In in Fm-3m
functional: rev-vdW-DF2
density of electronic states g(E) within roughly 0.2 eV on either side of the Fermi level: 0.433 states/eV per atom
average Fermi velocity: 14.46 10⁵ m/s

Li2CuSn in F-43m
functional: DFT-LDA
density of electronic states g(E) within roughly 0.2 eV on either side of the Fermi level: 0.256 states/eV per atom
average Fermi velocity: 10.01 10⁵ m/s

PbGeS2Se2, sheet
functional: GGA-PBE
density of electronic states g(E) within roughly 0.2 eV on either side of the Fermi level: 0.264 states/eV per atom

WTiO4 in I-4m2, applied [100]–[001] shear of +3.6%
functional: GGA-PBE
density of electronic states g(E) within roughly 0.2 eV on either side of the Fermi level: 0.335 states/eV per atom
energy difference ΔE with respect to the unstrained lattice: 2.662 meV per atom
τ_shear: 2.076 GPa

ZrCrN2 in P-3m1
functional: GGA-PBEsol
remark: not the ground state
density of electronic states g(E) within roughly 0.2 eV on either side of the Fermi level: 0.367 states/eV per atom
average Fermi velocity: 2.921 10⁵ m/s
spin polarization P close to the Fermi level: 46.71 %
modulus of rigidity (Hill average): 149.6 GPa
modulus of elasticity (Hill average): 371.1 GPa
second-order elastic constant C11: 379.5 GPa

Fe2Co3Pt in Cmmm
functional: GGA-PBE
density of electronic states g(E) within roughly 0.2 eV on either side of the Fermi level: 0.854 states/eV per atom
spin polarization P close to the Fermi level: -64.86 %
largest local magnetic moment (spin contribution): 2.805 μ_B

BiTe in Fm-3m
functional: GGA-PBE
remark: doubtful
density of electronic states g(E) within roughly 0.2 eV on either side of the Fermi level: 0.820 states/eV per atom
average Fermi velocity: 11.63 10⁵ m/s

Fe6AlAsN2 in I-42m
functional: GGA-PBE
density of electronic states g(E) within roughly 0.2 eV on either side of the Fermi level: 0.623 states/eV per atom
spin polarization P close to the Fermi level: 14.17 %
largest local magnetic moment (spin contribution): 1.744 μ_B

rock-salt HgTe in Fm-3m
functional: GGA-PBEsol
density of electronic states g(E) within roughly 0.2 eV on either side of the Fermi level: 0.538 states/eV per atom
average Fermi velocity: 7.831 10⁵ m/s

Ag2In2Sn in Cm, biaxially strained by +1% in the (100) plane
functional: GGA-PBEsol
density of electronic states g(E) within roughly 0.2 eV on either side of the Fermi level: 0.381 states/eV per atom
energy difference ΔE with respect to the unstrained lattice: 0.188 meV per atom
average in-plane stress (σxx + σyy)/2 (tensile > 0): 0.043 GPa

Sr2Fe2O5 in P4/mmm, nonmagnetic calculation
functional: r2SCAN meta-GGA
density of electronic states g(E) within roughly 0.2 eV on either side of the Fermi level: 1.391 states/eV per atom

TaNbTe4 in P-6m2, -1% biaxial strain in the (0001) plane
functional: rev-vdW-DF2
density of electronic states g(E) within roughly 0.2 eV on either side of the Fermi level: 0.995 states/eV per atom
energy difference ΔE with respect to the unstrained lattice: 2.089 meV per atom
average in-plane stress (σxx + σyy)/2 (tensile > 0): -1.310 GPa

CoNiGeSi in Pmc21, applied [001]–[100] shear of +1.8%
functional: GGA-PBE
density of electronic states g(E) within roughly 0.2 eV on either side of the Fermi level: 0.374 states/eV per atom
energy difference ΔE with respect to the unstrained lattice: 1.664 meV per atom
τ_shear: 2.296 GPa

Cu3Pt in Pm-3m
functional: GGA-PBEsol
density of electronic states g(E) within roughly 0.2 eV on either side of the Fermi level: 0.436 states/eV per atom

TaMoTe4 in P-6m2, +1.2% biaxial strain in the (0001) plane
functional: rev-vdW-DF2
density of electronic states g(E) within roughly 0.2 eV on either side of the Fermi level: 0.539 states/eV per atom
energy difference ΔE with respect to the unstrained lattice: 2.948 meV per atom
average in-plane stress (σxx + σyy)/2 (tensile > 0): 1.599 GPa

NbMoS2Se2 in Pm
functional: optB88-vdW
density of electronic states g(E) within roughly 0.2 eV on either side of the Fermi level: 0.592 states/eV per atom

Al2Ga2N3As in P3m1
functional: rev-vdW-DF2
density of electronic states g(E) within roughly 0.2 eV on either side of the Fermi level: 0.140 states/eV per atom

LaRuSi in P4/nmm, biaxially strained by -1.5% in the (001) plane
functional: GGA-PBEsol
density of electronic states g(E) within roughly 0.2 eV on either side of the Fermi level: 0.739 states/eV per atom
energy difference ΔE with respect to the unstrained lattice: 7.364 meV per atom
average in-plane stress (σxx + σyy)/2 (tensile > 0): -3.655 GPa

HfZrCN in P2/m, uniaxially strained by -0.5% along [001]
functional: MS2
density of electronic states g(E) within roughly 0.2 eV on either side of the Fermi level: 0.242 states/eV per atom

Ir2Cu in I4/mcm, biaxially strained by -2% in the (001) plane
functional: GGA-PBEsol
density of electronic states g(E) within roughly 0.2 eV on either side of the Fermi level: 1.565 states/eV per atom
energy difference ΔE with respect to the unstrained lattice: 11.24 meV per atom
average in-plane stress (σxx + σyy)/2 (tensile > 0): -6.282 GPa

body-centered cubic Pt
functional: GGA-PBEsol
density of electronic states g(E) within roughly 0.2 eV on either side of the Fermi level: 0.999 states/eV per atom
average Fermi velocity: 6.640 10⁵ m/s

BaFe2HfO6 in P4/mmm
functional: LAK
density of electronic states g(E) within roughly 0.2 eV on either side of the Fermi level: 0.299 states/eV per atom
spin polarization P close to the Fermi level: -41.52 %
largest local magnetic moment (spin contribution): 3.970 μ_B

NiCu in Cmmm
functional: GGA-PBEsol
remark: doubtful: the average over energy may be far from the value at the Fermi level itself, and can even change the other way
density of electronic states g(E) within roughly 0.2 eV on either side of the Fermi level: 0.956 states/eV per atom

ZrNb2MoN4 in P-3m1, biaxially strained by -2% in the (11-20) plane
functional: DFT-LDA
remark: doubtful: the k-mesh, or the interpolation on it, may be too coarse
density of electronic states g(E) within roughly 0.2 eV on either side of the Fermi level: 0.377 states/eV per atom